[r2SCAN+rVV10] Zr(NMe2)4 adsorbed on hydroxylated bixbyite In2O3(111), with 3.4 bridging OH per nm², coverage 0.56 per nm², reacted: ZrC8H25N4 (with H from the surface, on In and O) (remark: not checked against measurements; other products may be lower): energy change on reactive adsorption of the gas-phase molecule (negative if exothermic) = -2.89 eV
[DD-PBE0] missing oxygen atom in amorphous In-Ga-Sn oxide with In, Ga and Sn in the atomic ratio 4:1:1, mean over sites, EF = E_CBM, vs. ½O2 (remark: a learned potential made the glass; not checked against measurements; some of its traps are shallow in r2SCAN, and may ionise in a larger cell): formation energy at charge 0 = 3.39 eV
[r2SCAN] O interstitial near the amorphous Al2O3/amorphous InGa3Zn2O8 interface, 6.9 Å from interface 2 in a-InGa3Zn2O8, bonded to 2 O for q = +2 and to 1 Ga + 2 In for q = -2 (remark: one site in one model; a metastable level in HSE06; includes a wider rearrangement of the stack; the defect moves or rebonds away from this site; its depth differs with its charge; the same calculation in HSE06 missed its lab check): (+1/-2) charge transition level above the VBM of amorphous InGa3Zn2O8 = 0.68 eV
[r2SCAN on HSE06 geometries] periclase (MgO), substitutional Co on the Mg site, charge -1, spin 1, about Oh symmetry: total spin population on the Co atoms = 1.88 electrons, total spin population on the Mg atoms = -0.01 electrons, total spin population on the O atoms = 0.12 electrons
[r2SCAN with semicore states] amorphous mixed oxide of indium, gallium and zinc in the atomic proportions 1:3:6, O atom (bonded to 1 Ga and 2 Zn at 1.82 to 1.97 Å), no defects, quench #6 (remark: such values missed their lab check; a learned potential made the glass; the sign means little, as η is near 1): ¹⁷O quadrupole coupling C_Q (eQV_zz/h) = -4.60 MHz
[rev-vdW-DF2] clean (111) surface of aluminum, band of the symmetric C-H stretch of CH3 bonded to N (mixed with the antisymmetric C-H stretch of CH3 bonded to N; 8 modes per cell) at the reacting site after the step Hf(NMe2)4 → Hf(NMe2)3* + NMe2*, slab model with a cell area of 1.1 nm² (remark: the product may have lower forms): average length of the stretching bonds = 1.111 Å
[PBEsol on HSE06 geometries] wurtzite AlN, substitutional Na on the Al site, charge +1, spin 3/2, about C3v symmetry, nucleus: N with 4 Al at 1.87 to 1.90 Å, 2.85 Å from the atom with the most spin, mean of 6 alike: ¹⁴N Fermi contact hyperfine constant = 0.66 MHz, nitrogen-14 anisotropic hyperfine parameter (A∥ − a)/2 = 1.08 MHz, ¹⁴N NQCC = -0.11 MHz, Voronoi atomic spin population ρ = 0.060 electrons
[HSE06] cubic ordered Ga0.75Al0.25P (space group P-43m), substitutional Rh on the Al site, ordered phase of the alloy: shortest Rh–P bond length, q = -2 = 2.30 Å, off-center distance of the Rh dopant, charge state -2 = 0.19 Å
[r2SCAN+rVV10] Y2Si2O7 glass, reaction Y-O + NH3 → Y-NH2 + H-O of one molecule with one Y-O bond, at one 2.26 Å bond picked for a low transition state and for a low product, with the attacked Y bonded to 8 O, and the leaving O to 1 Si and 2 Y at angles of 98° and 141° to the bond, at the transition state (remark: a learned potential made the glass; other bonds change too; the attacked bond doesn't fully break): net atomic charge on the attacked Y (Bader) = 2.29 e, Bader charge of the leaving oxygen = -1.49 e, Bader charge of the nitrogen from the molecule = -1.51 e, Bader charge of the transferred hydrogen = 0.63 e
[ωB97X-D3(BJ)] gas-phase oxidative addition Ir(C2H4)Cp + CH4 → IrH(C2H4)(CH3)Cp: atomic charge of Ir in the first reactant from Hirshfeld population analysis = 0.16 e, internuclear distance of the reacting C–H bond in the second reactant = 1.10 Å, Mayer's bond order for the reacting carbon-hydrogen bond in the second-listed reactant = 1.00, q_Hirshfeld(C) in reactant 2 = -0.17 e
[r2SCAN] monoclinic ZrO2 (space group P21/c), Y on Zr's site next to a vacancy of O, in its lowest form at each charge (remark: not checked against measurements): (-1/0) defect level above the top of the valence band = 3.75 eV, ∂(ε(0/-1) − E_VBM)/∂P = 5 meV/GPa, pressure coefficient of the (0/-1) transition level relative to the conduction band, as depth below the CBM = -5 meV/GPa
[binary-encounter-Bethe (BEB) theory on G0W0 levels//ωB97X-D3(BJ)] gaseous WMe, name: methyltungsten (remark: not checked against measurements): electron-impact TICS at 8 eV = 0.151 Å², electron-impact TICS at 10 eV = 1.27 Å², electron-impact TICS at 12 eV = 2.55 Å², electron-impact TICS at 15 eV = 4.38 Å², electron-impact TICS at 20 eV = 6.88 Å², electron-impact TICS at 30 eV = 9.66 Å²
[r2SCAN] RuAl (space group Pm-3m), I trapped at a vacancy of Ru, I next to 7 Ru and 7 Al, one Al atom moved from its own site to a site of Ru (remark: rough, from a coarse k-mesh): V_rel = 10.8 Å³
[r2SCAN] amorphous In-Ga-O with In:Ga = 1:5, O atom (bonded to 1 In and 3 Ga; to 1 In and 2 Ga without the defect; 2.65 Å from the defect) at interstitial H (charge -1; as a hydroxyl; nearest metals Ga at 2.6 Å, Ga at 2.7 Å, Ga at 2.8 Å, Ga at 2.9 Å and Ga at 3.0 Å) (remark: such values missed their lab check; a learned potential made the glass; metals trap two of the electrons, and in HSE06 such forms are almost never as stable as charge +1; includes a lasting rearrangement of the glass): ¹⁷O quadrupole coupling C_Q (eQV_zz/h) = 3.51 MHz, EFG asymmetry parameter η = 0.89
[HSE06 on r2SCAN geometries] amorphous mixed oxide of indium, gallium and zinc in the atomic proportions 1:1:2, Ga atom (bonded to 4 O; 3.16 Å from the defect) at an O vacancy holding one H (charge +1; as H on metal; the missing O was bonded to 1 In and 2 Zn; nearest metals Zn at 1.9 Å, Zn at 1.9 Å, In at 2.8 Å, Ga at 3.2 Å and Ga at 3.4 Å) (remark: such values missed their lab check; a learned potential made the glass): gallium-71 quadrupolar coupling C_Q = 32.0 MHz
[r2SCAN ΔSCF on r2SCAN+rVV10 geometries] clean (110) surface of tungsten, surface W atom (bonded to 10 W, and to N and C of the adsorbate; 0.1 Å above the adsorbate-free surface's top heavy atom) beside reacted SiH2(NEt2)2 (split into C8H21N2Si (on W) and H (on W)), surface concentration Γ = 0.67 nm⁻² (remark: its lab check passed, but had no case like this; other products may be lower): EB(W 4f7/2) (EF = 0, calibrated to one experimental line) = 31.42 eV, W 4f7/2 relative binding energy (substrate line set to zero) = 0.03 eV, W 4f7/2 initial-state shift vs. the substrate line = 0.15 eV, core-hole screening contribution to the W 4f7/2 BE shift relative to the substrate signal = -0.12 eV